Calculated properties

With the filling of voids (a learned potential's choice of filling), we obtain for Fe4AlGe (P3m1) (element: N) a nitrogen atoms accommodated per host formula unit of 1.